Computed values

formula  space group  system  functional  remark  result
PdSeS  P21/c  -  rVV10  -  lattice parameter a 5.723 Å; b 5.823 Å; length of lattice vector c 7.690 Å
hexagonal molybdenum phosphide  -  (11-20)-oriented surface, 11.3 Å thick layer  DFT (PBE)  -  surface energy σ 2.35 J m-2
Sr2SnS4  Ama2  -  HSE06@PBE  -  computed widest band gap in the vicinity of the Fermi level 3.551 eV; computed energy separation between the highest filled and lowest empty states 3.551 eV
Li2TaNbO6  R3  Zr substituting for Nb, 1 in 4  DFT (PBE)  doubtful  cell spin magnetic moment 0.999 Bohr magnetons; highest spin moment of any atom 0.101 Bohr magnetons